PtRu₃La₂ in R3̄m, at the lattice parameters of La₂Ru₃Co
functional: PBEsol
remark: without LO-TO splitting
highest zone-center phonon frequency: 264 cm⁻¹

GaMo₂C MAX phase, uniaxial strain ∥ [11̄00]: +2%, transverse dimensions constant
functional: r2SCAN
lowest optical phonon at the zone centre (negative if imaginary): 77.75 cm⁻¹

Mo₂BaK₂O₈ in R3̄m, +2% uniaxial strain parallel to [11̄00]
functional: PBEsol
remark: without LO-TO splitting
highest zone-center phonon frequency: 907 cm⁻¹

tetragonal BaO2 in I4/mmm, -3% uniaxial strain along [100], other dimensions held
functional: PBEsol
theoretical smallest direct gap: 2.097 eV

CrVNb₄C₂N₄ in Cm, +1.5% equibiaxial strain in (100)
functional: r2SCAN
volume: 10.4 Å³ per atom

InNaRb₂I₄ in P2/m, -1.5% equibiaxial strain in (100)
functional: HSE06
theoretical band gap: 3.46 eV

Rh₂SrB₂N in I4/mmm, at 10 GPa
functional: LDA
volume: 11.6 Å³ per atom

Na2HgGeTeSSe2 in P1
functional: HISS
theoretical band gap: 1.56 eV